| crystal | symmetry | case | functional | surface energy [J/m2] |
|---|---|---|---|---|
| ScTiMn4 | R3m | (0001) surface | r2SCAN | 1.8 |
| silver metasilicate | Cmc2$_{1}$, no. 36 | (110)-oriented surface | r2SCAN | 0.6 |
| Ca$_{3}$Co$_{3}$Fe$_{2}$O$_{12}$ | Ia$\bar{3}$d, no. 230 | (100)-oriented surface | r²SCAN+U | 1.0 |
| SiB$_{12}$C$_{2}$ | Cm, no. 8 | (010)-oriented surface | r2SCAN | 2.9 |